Formula; Space group; System; Method; Remark; Shortest Na–As separation, defect charge 0 [Å]; Displacement of Na from the lattice site in charge state 0 [Å]
CuAu-ordered Ga₀.₅Al₀.₅As; P4̄m2, #115; Na(Ga), an ordered alloy; DFT (r2SCAN); this charge state isn't settled; 2.68; 0.31